First-principles data

[r2SCAN+rVV10] Ti3Te2 (I4/mmm): largest atomic magnetic moment = 0.94 μB, μ_0M_s = 0.00 T, absolute DOS spin polarization at EF = 0.00 %, E(lowest non-FM order) − E(FM) = -46 meV per magnetic atom